Simulation summary

[DD-PBE0 on r²SCAN+rVV10 geometries] a (111) superlattice of perovskite SrTiO3 and LaScO3, 3 and 1 cation planes in turn, stress-free, space group P1 (remark: not checked against measurements; its symmetry isn't settled): calculated band gap Eg = 4.17 eV
[r²SCAN+rVV10] erbium-doped Hf0.5Zr0.5O2 in the polar Pca2_1 phase, Er on 6.25% of cation sites with compensating V_O on 1.56% of O sites, zero stress, one Hf15Zr15Er2O63 special quasirandom structure (SQS) (remark: not checked against measurements; 4f levels left out): calculated band gap Eg (counting any defect levels) = 3.78 eV
[HSE06 on r²SCAN+rVV10 geometries] TiO2 (anatase, 8 f.u.) with 2 of the Ti sites occupied by Sc and 1 of the O sites vacant, most favorable arrangement found, P1 symmetry, no external stress (remark: not checked against measurements; the anatase cell is probably only metastable; the anatase cell is partly reconstructed): calculated band gap Eg = 4.56 eV
[HSE06 on r²SCAN+rVV10 geometries] Te-alloyed polar Pca2₁ ZrO2 with Te on 6.25% of cation sites, zero stress, one Zr30Te2O64 special quasirandom structure (SQS) (remark: not checked against measurements): calculated band gap Eg (counting any defect levels) = 4.43 eV
[HSE06 on r²SCAN+rVV10 geometries] GdScO3 in the hexagonal 4H structure, space group P31c, zero stress (remark: not checked against measurements; the 4H hexagonal cell's phonons weren't tested; 4f levels left out): calculated band gap Eg = 5.62 eV
[HSE06 on r²SCAN+rVV10 geometries] polar orthorhombic (Pca21) Hf0.5Zr0.5O2 with Ce on 6.25% of the cation sites, (111) film at -2% biaxial strain, one quasi-random Hf15Zr15Ce2O64 cell, uniform polarization reversal with oxygen crossing the cation planes, through Pbcm: calculated band gap Eg (at the transition state) = 4.01 eV
[r2SCAN meta-GGA] aluminum and tantalum co-doped Hf0.5Zr0.5O2, antipolar orthorhombic phase (Pbca), at 3.12% and 3.12% of cation sites, respectively, zero stress, one Hf15Zr15AlTaO64 special quasirandom structure (SQS) (remark: not checked against measurements): calculated band gap Eg (counting any defect levels) = 4.12 eV
[HSE06 on r²SCAN+rVV10 geometries] rock salt AlN with In on 33.3% of the cation sites, stress-free, one quasi-random Al32In16N48 cell (remark: this method missed its lab check): calculated band gap Eg (counting any defect levels) = 3.79 eV
[HSE06 on r²SCAN+rVV10 geometries] polar orthorhombic (Pca21) HfO2 with Ca on 3.12% of the cation sites and compensating vacancies on 1.56% of the O sites, (111) film at +1% biaxial strain, one quasi-random Hf31CaO63 cell, lowest unconstrained path found for polarization reversal in 32 formula units: calculated band gap Eg (at the transition state) = 5.84 eV
[HSE06 on r²SCAN+rVV10 geometries] gadolinium-doped Hf0.5Zr0.5O2 in the polar Pca2_1 phase, Gd on 6.25% of cation sites with compensating V_O on 1.56% of O sites, (001) film, biaxial strain ε = -3%, one quasi-random cation arrangement in a Hf15Zr15Gd2O63 cell (remark: not checked against measurements; 4f levels left out): calculated band gap Eg (counting any defect levels) = 4.89 eV
[HSE06 on r²SCAN+rVV10 geometries] Pca21-phase ZrO2 doped with 6.25% Gd and 3.12% Ge (cation-site basis) and containing 1.56% compensating O vacancies (O-site basis), zero stress, one Zr29Gd2GeO63 special quasirandom structure (SQS) (remark: not checked against measurements; 4f levels left out): calculated band gap Eg (counting any defect levels) = 5.21 eV
[r2SCAN meta-GGA] non-polar orthorhombic (Pbcn) HfO2 with La on 6.25% of the cation sites and compensating vacancies on 1.56% of the O sites, stress-free, one quasi-random Hf30La2O63 cell (remark: not checked against measurements): calculated band gap Eg (counting any defect levels) = 3.89 eV
[GGA-PBEsol] wurtzite AlN with Hf on 8.33% of the cation sites and C on 8.33% of the anion sites, zero stress, one Al44Hf4C4N44 special quasirandom structure (SQS) (remark: the same calculation in HSE06 missed its lab check): calculated band gap Eg (counting any defect levels) = 2.82 eV
[DFT-LDA] polar orthorhombic (Pca21) Hf0.5Zr0.5O2 with Ba on 3.12% of the cation sites and compensating vacancies on 1.56% of the O sites, stress-free, one quasi-random Zr16Hf15BaO63 cell (remark: not checked against measurements): calculated band gap Eg (counting any defect levels) = 3.79 eV
[HSE06 on r²SCAN+rVV10 geometries] P42/nmc tetragonal HfO2, Al on 6.25% of cation sites, compensating O vacancies on 1.56% of O sites, zero stress, one Hf30Al2O63 special quasirandom structure (SQS) (remark: not checked against measurements; the tetragonal cell is distorted, and is tetragonal only on average): calculated band gap Eg (counting any defect levels) = 5.89 eV
[HSE06 hybrid DFT] tetragonal polymorph of Hf0.5Zr0.5O2 (P42/nmc) with 6.25% of its cation sites taken by La and 6.25% by Ta, zero stress, one Hf14Zr14La2Ta2O64 special quasirandom structure (SQS) (remark: not checked against measurements): calculated band gap Eg (counting any defect levels) = 5.52 eV
[HSE06 on r²SCAN+rVV10 geometries] Ge-substituted anatase TiO2 (5 Ge on Ti sites per 8 formula units), single SQS, zero stress, space group P2 (remark: not checked against measurements): calculated band gap Eg = 4.41 eV
[GGA-PBEsol] Sn3Ca4O10 (space group P21/c) (remark: this method missed its lab check; the Ruddlesden-Popper cell can't hold tilts that may lower it): calculated band gap Eg = 2.68 eV
[HSE06 on r²SCAN+rVV10 geometries] antipolar orthorhombic Hf0.5Zr0.5O2 (Pbca) with 6.25 cat.% Y, 6.25 cat.% Gd and charge-compensating oxygen vacancies (3.12% of O sites), zero stress, one Hf14Zr14Y2Gd2O62 special quasirandom structure (SQS) (remark: not checked against measurements; 4f levels left out): calculated band gap Eg (counting any defect levels) = 5.29 eV
[HSE06 on r²SCAN+rVV10 geometries] anatase TiO2 with 2 Al for Ti and 1 O vacancy in 8 formula units, lowest arrangement found, (101) film at +2% biaxial strain, space group P-1 (remark: not checked against measurements; for one orientation of the dopants): calculated band gap Eg = 4.37 eV
[HSE06 hybrid DFT] wurtzite-type AlN with lithium substituted on 16.7% and tantalum on 16.7% of the cation sites, zero stress, one Al32Li8Ta8N48 special quasirandom structure (SQS) (remark: this method missed its lab check): calculated band gap Eg (counting any defect levels) = 1.83 eV
[HSE06 on r²SCAN+rVV10 geometries] anatase TiO2:Sc,Sb (1 Sc and 1 Sb at Ti sites, 8-formula-unit cell), most stable configuration found, cell and ions fully relaxed, Cm symmetry (remark: not checked against measurements): calculated band gap Eg = 3.82 eV
[DFT-LDA] Y- and Nb-codoped o-ZrO2 (Pca2₁), Y at 6.25% and Nb at 6.25% of the cation sublattice, epitaxial constraint: polar phase (001), biaxial strain -2%, orientation of lowest energy for this phase, 1 SQS, Zr28Y2Nb2O64 (remark: not checked against measurements): calculated band gap Eg (counting any defect levels) = 3.18 eV
[HSE06 hybrid DFT] lanthanum-doped HfO2 in the polar Pca2_1 phase, La on 12.5% of cation sites with compensating V_O on 3.12% of O sites, zero stress, one Hf28La4O62 special quasirandom structure (SQS) (remark: not checked against measurements; the polar phase is strongly distorted): calculated band gap Eg (counting any defect levels) = 5.66 eV
[HSE06 hybrid DFT] wurtzite-type AlN with beryllium substituted on 4.17% and zirconium on 4.17% of the cation sites, zero stress, one Al44Be2Zr2N48 special quasirandom structure (SQS) (remark: this method missed its lab check): calculated band gap Eg (counting any defect levels) = 5.09 eV
[HSE06 on r²SCAN+rVV10 geometries] 180° domain wall of (110) orientation in ZrO2 in its polar orthorhombic Pca2_1 structure, with the tetragonal pattern reversed and the polar layers in register (remark: not checked against measurements): calculated band gap Eg (of a single domain, on the supercell's k-mesh) = 5.57 eV, calculated band gap Eg (with the walls, on the supercell's k-mesh) = 5.55 eV, VBM position relative to the single-domain VBM = -0.02 eV, ΔE_CBM (vs. single domain) = -0.04 eV
[optB86b-vdW] AbC AcB-stacked antiparallel bilayer ZrSe2, strain: +4% biaxial, stacking order: bottom → top, anions: uppercase (remark: not checked against measurements): calculated band gap Eg = 0.77 eV
[HSE06 on r²SCAN+rVV10 geometries] 2D heterojunction of monolayer WSe2 and polar α-In2Se3-structured monolayer Ga2Se3, √3×√3 polar layer rotated 30° and strained to the 2×2 WSe2 lattice, with its polarization and tetrahedrally coordinated side toward the overlayer (remark: not checked against measurements): calculated band gap Eg = 1.87 eV
[HSE06 on r²SCAN+rVV10 geometries] P42/nmc tetragonal ZrO2, La on 6.25% of cation sites, compensating O vacancies on 1.56% of O sites, zero stress, one Zr30La2O63 special quasirandom structure (SQS) (remark: not checked against measurements): calculated band gap Eg (counting any defect levels) = 5.50 eV
[HSE06 on r²SCAN+rVV10 geometries] (Al, Nb) co-doped monoclinic HfO2 (P21/c) with 6.25% Al and 6.25% Nb on the cation sites, epitaxial constraint: polar phase (001), biaxial strain -2%, orientation of lowest energy for this phase, 1 SQS, Hf28Al2Nb2O64 (remark: not checked against measurements): calculated band gap Eg (counting any defect levels) = 4.63 eV
[HSE06 on r²SCAN+rVV10 geometries] tetragonal polymorph of HfO2 (P42/nmc) with 6.25% of its cation sites taken by Gd and 6.25% by Ta, zero stress, one Hf28Gd2Ta2O64 special quasirandom structure (SQS) (remark: not checked against measurements; the tetragonal cell is distorted, and is tetragonal only on average; 4f levels left out): calculated band gap Eg (counting any defect levels) = 5.50 eV
[r2SCAN meta-GGA] tetragonal (P42/nmc) ZrO2 with Lu on 6.25% of the cation sites and Ta on 6.25% of the cation sites, stress-free, one quasi-random Zr28Lu2Ta2O64 cell (remark: not checked against measurements): calculated band gap Eg (counting any defect levels) = 4.27 eV